When SrTa2O6 (Pnma) is calculated with r²SCAN, of the electrons alone, at long wavelengths, the refractive index (RI) is 2.115 and the optical anisotropy Δn is 0.191.
We ran r²SCAN, of the electrons alone, at long wavelengths on potassium vanadium trioxide (Pbcm) and found that its refractive index (RI) is 1.774 and its optical anisotropy Δn is 0.126. Experimentally, KVO3 (Pbcm) has a refractive index of 1.901 (at 589 nm, greatest principal value) and a size of the birefringence of 0.142.
We ran r²SCAN, of the electrons alone on BeSbAs (Pna21) and found that its refractive index (RI) is 3.372 and its optical anisotropy Δn is 0.156.
We ran r²SCAN, of the electrons alone, at long wavelengths on Be2TiO4 (I-42d) and found that its refractive index (RI) is 2.046 and its optical anisotropy Δn is 0.162.